Computed values

Formula & Space group & System & Functional & Remark & Surface energy [J m⁻²] \\
\hline
SnSe3 & Cmcm & (111) surface & r2SCAN+rVV10 & - & 0.13 \\
(110) Mg2 S2 Se1 Zn1 surface & #36 & - & DFT-r2SCAN & - & 0.50 \\
PbMg8Hg16Cd7S32 & I-42m & (110) surface & DFT-r2SCAN & - & 0.36 \\
Mo2Pd3 & C2/m & (11-1) surface & DFT-r2SCAN & - & 1.97 \\
(310) As3 Ge2 Sb1 Zn2 surface & #5 & - & r2SCAN+rVV10 & may be polar & 0.87 \\
ThRu2Si2 & I4/mmm & (001) surface, another cut & DFT-r2SCAN & - & 1.78 \\
(130) Al2 Ge1 Mn1 surface & #63 & - & DFT-r2SCAN & - & 1.07 \\
(110) bcc Cs surface & - & - & r2SCAN+rVV10 & - & 0.09 \\